Calculated properties

| formula | case | method | remark | a-axis optical effective mass of the pure host with the Fermi level rigidly shifted to give the same electron density [m_e] | m_opt,b of the pristine host under rigid-band electron doping to the same carrier concentration [m_e] | free-carrier optical mass for light polarised along c (rigid-band host, equal electron concentration) [m_e] |
|---|---|---|---|---|---|---|
| MgZnO2 (Pmc21) with Mo on 6.25% of the Mg sites (1.3×10²¹ cm⁻³) | ordered alloy, periodic array of neutral dopants, at the undoped r2SCAN lattice, site symmetry 1, no spin-orbit coupling | HSE06 on r2SCAN geometries | this method missed its lab check; another form is close in energy, and other methods may prefer it | 0.480 | 0.496 | 0.488 |